BaK₃ (Fm-3m) / PET-MAD-S 1.6 (machine-learned potential) / energy of mixing from K and Ba in the Im-3m structure 108.8 meV/atom